Computed values

- K2SrCr2O8 (space group No. 166): r2SCAN heat of formation -2.3 eV per atom